Simulation summary

| crystal | space group | theory | result |
|---|---|---|---|
| TiV4W3 | P4/mmm | r2SCAN | compression modulus 214 GPa |
| Y5Ni2In4 | Pbam | r2SCAN | shear modulus 39.4 GPa; Young's modulus (Y) 99.9 GPa; ν 0.27; mass density 6.60 g/cc; bulk modulus under hydrostatic loading 71.0 GPa; universal anisotropy index (5G_V/GR + KV/KR − 6) 0.40 |
| Pd6Cu5Ga | Cmmm | r2SCAN | compression modulus 174 GPa |
| MgCdS2 | I41/amd | r2SCAN | electron eff. mass (ab plane) 0.27 m0; electron m* (∥ c) 0.58 m0 |
| Sr4Ga2Bi5 | P2/m | r²SCAN+rVV10 | bulk resistivity times mean free path along the axis where the product is largest 38.9 ×10⁻¹⁶ Ω m² |
| ZrTi2Fe3 | P4/mmm | r2SCAN | σ_abs/V for a small spherical nanoparticle in water at λ = 400–700 nm 13 μm²/μm³; σ_abs/V for a small spherical nanoparticle in water at λ = 700–1350 nm 6.3 μm²/μm³ |
| CrTi2(PO4)3 | C2/c | r²SCAN+U | magnetic moment 0.00 μ_B/atom |
| BaCuZnGa | R3m | r2SCAN | position of the reflectivity dip 420 nm; reflectivity at the dip wavelength 33 % |
| ScNi2Al5 | I4/mmm | r2SCAN | Im ε_inter at ħω = 0.5 eV 68; Im ε_inter at ħω = 0.75 eV 31; Im ε_inter at ħω = 1 eV 21; Im ε_inter at ħω = 1.25 eV 20; Im ε_inter at ħω = 1.5 eV 20; Im ε_inter at ħω = 2 eV 19 |
| V2WFe | P4/mmm | r2SCAN | V atomic magnetic moment μ(V) -0.83 Bohr magnetons; W atomic magnetic moment μ(W) 0.31 Bohr magnetons; Fe atomic magnetic moment μ(Fe) 2.38 Bohr magnetons |
| PdAl4Si | I41/amd | r2SCAN | shear modulus 46.9 GPa; Young's modulus (Y) 122 GPa; ν 0.30; mass density 3.86 g/cc; bulk modulus under hydrostatic loading 102 GPa; universal anisotropy index (5G_V/GR + KV/KR − 6) 1.0 |
| RaCoAm2S5 | I4/mcm | r2SCAN | bandgap calculated with spin–orbit coupling (SOC) 0.00 eV |